Formula & Symmetry & Case & Method & Adsorption energy of H by RPBE [eV] \\
\hline
Fe6SiB2 & Immm & (111) surface & RPBE & -0.569 \\
YCu2P2 & P-3m1 & (10-11) surface & RPBE & -0.083 \\